Compound, Symmetry, Case, Functional, Work function [eV]
Hf1 Ru2 Si1 (100) surface, "Fm3̄m, no. 225", "top layer half a layer of Ru, then HfSi", DFT (r2SCAN), 3.38
Al8 Cu4 U1 (110) surface, "I4/mmm, no. 139", "top layer half a layer of Cu, then 2 Al", DFT (r2SCAN), 4.24
Cu2 Li1 Si1 (111) surface, "Fm3̄m, no. 225", "top layer Li, then Cu", DFT (r2SCAN), 2.60
CaCu2Ge2, I4/mmm, "(001) surface, ending in Ge over 2 Cu", DFT (r2SCAN), 4.60